DFT results

Formula	Space group	Case	Theory	Remark	Result
rock-salt PbSe	Fm-3m	interstitial H, with the pure elements as reservoirs	rev-vdW-DF2 with HSE06 band edges	not checked against measurements	E_form (E_F at midgap) 1.05 eV; favoured charge state with the Fermi energy at the middle of the band gap 1 e
bare Ru(0001)	-	F atom (bonded to Ti, and to Ru of the surface; F-Ti 1.91 Å, F-surface Ru 2.13 Å) of intact adsorbed TiF4, coverage 0.99 per nm²	RPBE ΔSCF on r2SCAN+rVV10 geometries	its lab check passed, but had no case like this	F 1s binding energy (referenced to the Fermi level, calibrated to one measured line) 684.06 eV
bixbyite In2O3	-	C_{O}–W_{In} pair, defect charge +3, In site with CN = 6, host d(In–O) = 2.13–2.23 Å	DFT-r2SCAN	such values missed their lab check	initial-state chemical shift of the oxygen 1s binding energy for one atom 3.8 Å from the centre of the defect, referenced to the perfect lattice 0.81 eV; initial-state chemical shift of the oxygen 1s binding energy for one atom 3.9 Å from the centre of the defect, referenced to the perfect lattice 0.75 eV
adsorbed H2 on Al3Sc(111) (mixed Al/Sc termination, Al precoverage 16.4 nm⁻²)	-	slab area 1.16 × 10⁻¹⁴ cm² per cell	r2SCAN+rVV10//rev-vdW-DF2	the same calculation in rev-vdW-DF2 missed its lab check on clean surfaces	energy of adsorption (negative = exothermic) -0.04 eV